Within rev-vdW-DF2, P at a subsurface interstitial site of the Co/Si-terminated CoSi2(110) surface (1.2 P atoms/nm², most stable site 2.15 to 4.3 Å deep) is found to have a vertical offset of P above the highest atoms of the clean substrate of -3.17 Å, a nearest P–Co separation of 2.21 Å, a nearest P–Si separation of 2.23 Å and an atoms-in-molecules (AIM) charge of phosphorus of -0.83 e. Within rev-vdW-DF2, P at a subsurface interstitial site of the Si/Ti-terminated Ti5Si3(0001) surface (2.1 P atoms/nm², most stable site up to 2.15 Å deep) is found to have a vertical offset of P above the highest atoms of the clean substrate of -1.19 Å, a nearest P–Ti separation of 2.33 Å and an atoms-in-molecules (AIM) charge of phosphorus of -1.48 e. the transition state for diffusion of P into the stepped Rh(211) surface (1.4 P atoms/nm², between its most stable site on the surface and that 2.15 to 4.3 Å deep) was studied in rev-vdW-DF2, where its vertical offset of P above the highest atoms of the clean substrate equals -4.06 Å, its nearest P–Rh separation equals 2.14 Å and its atoms-in-molecules (AIM) charge of phosphorus equals 0.50 e. subsurface interstitial P beneath the ferromagnetic Ni(100) surface (1.8 P atoms/nm², most stable site 2.15 to 4.3 Å deep) was studied in rev-vdW-DF2, where its vertical offset of P above the highest atoms of the clean substrate equals -3.62 Å, its nearest P–Ni separation equals 2.00 Å, its atoms-in-molecules (AIM) charge of phosphorus equals 0.11 e and its change in slab magnetic moment Δμ equals -2.9 μB.